## C17H15NO5 (space group P-1)
r2SCAN+rVV10 results
formation energy: -0.04 eV per atom

## FeIr6Ga (space group P4/mmm)
DFT (r2SCAN) results
plasma frequency: 5.01 eV
rms Fermi velocity: 3.88 ×10⁵ m/s
resistivity times mean free path: 8.52 ×10⁻¹⁶ Ω m²
lowest plasma frequency: 4.61 eV
highest plasma frequency: 5.21 eV
resistivity times mean free path along best axis: 8.03 ×10⁻¹⁶ Ω m²

## Ca3Zn2Ga (space group P-3m1)
DFT (r2SCAN) results
shear modulus: 26.3 GPa
Young's modulus: 64.4 GPa
Poisson ratio: 0.22
density: 3.65 g/cm³
hydrostatic bulk modulus: 39.0 GPa
universal anisotropy index: 1.2

## Li2Zn(CO3)2 (space group R-3)
DFT (r2SCAN) results
electron effective mass: 0.84 electron masses